Crystal & Symmetry & System & Functional & Remark & Result \\
\hline
In$_{2}$AlPAs$_{2}$ & Cm, monoclinic & - & GGA-PBE & - & hole effective mass m$_{h}$* harmonically averaged over directions 0.093 m_0; G$_{H}$ 31.61 GPa; Hill Young's modulus E$_{H}$ 80.27 GPa; Poisson's ratio ν$_{H}$ in the Hill approximation 0.270; estimated Vickers hardness (empirical correlation) 4.772 GPa \\
TiMo$_{3}$S$_{6}$Se$_{2}$ & Cm, monoclinic & - & PET-MAD-S 1.6+D3(BJ) (machine-learned potential) & - & frequency of the lowest Γ-point optical mode (negative values denote imaginary frequencies) 122.4 cm⁻¹ \\
B3NP2 & Imm2 & - & LAK & doubtful: it includes the strain energy of another functional's geometry & heat of formation -0.4 eV atom⁻¹ \\
AlGaP$_{2}$ & P-4m2, tetragonal & - & SevenNet-l3i5 (machine-learned potential) & - & atomic volume 21 Å3/atom \\
Mo$_{2}$Ta$_{2}$S$_{7}$Se & P3m1, trigonal & neutral point defect V$_\text{Mo}$ (site 2 of 2), pure-element reservoirs, 36-atom supercell & PET-OMat-S (machine-learned potential) & doubtful: it includes the strain energy of another functional's geometry & defect formation energy 6.0 eV \\
VSnO$_{4}$ & I4$_{1}$md, tetragonal & - & GGA-PBE & - & max. atomic spin moment m$_{s}$ 1.017 μB; ΔE$_{mix}$ vs. P42/mnm VO$_{2}$ and P42/mnm SnO$_{2}$ 69.12 meV atom⁻¹ \\
ScInAl$_{2}$N$_{4}$ & P3m1, trigonal & neutral point defect V$_\text{Al}$ (site 2 of 2), pure-element reservoirs, 32-atom supercell & MACE-MPA-0 (machine-learned potential) & - & defect formation energy 7.8 eV \\
NaAlSi (100) & P4/nmm, tetragonal & thickness t = 6.1 Å & LDA & - & surface formation energy 0.8 J m⁻² \\
K2WBr3Cl3 & Fmm2 & - & GGA-PBE & - & atomic volume 30 Å3/atom \\
Mg$_{4}$SSe$_{3}$ & R3m, rhombohedral & point defect Sb$_\text{Se}$ (site 1 of 3), substituted fraction x = 1/12 & PW91 & doubtful: the moment doesn't fit the electron count, so bands are partly filled on this k-mesh & calculated widest band gap in the vicinity of the Fermi level 1.361 eV; calculated energy gap between occupied and unoccupied states 0.000 eV \\
AgInSn (010) & Cm, monoclinic & thickness t = 8.5 Å & GGA-PBEsol & - & work function 3.9 eV \\
MoCrSi$_{2}$ (001) & P2$_{1}$, monoclinic & thickness t = 9.4 Å & r²SCAN+rVV10 & - & work function 4.0 eV \\